PdSi (space group Pnma), isolated [100] wire in vacuum, 0.64 nm in diameter,, 12 atoms per repeat, as Pd6Si6
functional: r2SCAN
mean relative bond-length change Δd/d$_0$ on relaxing the ideal bulk-truncated structure: -3.2 %
largest center-to-center distance between atoms across the nanowire: 5.2 Å

Al$_3$Cu$_2$ (space group P$\bar{3}$m1), isolated [10$\bar{1}$0] wire in vacuum, 0.48 nm in diameter,, 9 atoms per repeat, as Al5Cu4
functional: r2SCAN
remark: partly reconstructed from the ideal cut
mean relative bond-length change Δd/d$_0$ on relaxing the ideal bulk-truncated structure: -1.0 %
largest center-to-center distance between atoms across the nanowire: 3.4 Å

Al$_3$Pd$_2$ (space group P$\bar{3}$m1), isolated [10$\bar{1}$0] wire in vacuum, 0.44 nm in diameter,, 7 atoms per repeat, as Al4Pd3
functional: r2SCAN
remark: partly reconstructed from the ideal cut; magnetic here, unlike the bulk, perhaps spuriously
mean relative bond-length change Δd/d$_0$ on relaxing the ideal bulk-truncated structure: -2.2 %
largest center-to-center distance between atoms across the nanowire: 3.4 Å

Ta2Si (space group I4/mcm), free-standing 0.65 nm diameter [110] nanowire, 18 atoms per repeat, as Ta12Si6
functional: r2SCAN
remark: magnetic here, unlike the bulk, perhaps spuriously
mean relative bond-length change Δd/d$_0$ on relaxing the ideal bulk-truncated structure: -3.0 %
largest center-to-center distance between atoms across the nanowire: 4.8 Å